Simulation summary

r2SCAN, of the electrons alone, at long wavelengths run on LiScTe2 [P3m1] finished: Δn = 0.627, refraction index = 2.789
HSE06 run on Cu3VSe4 [P-43m] finished: calculated energy gap = 1.7 eV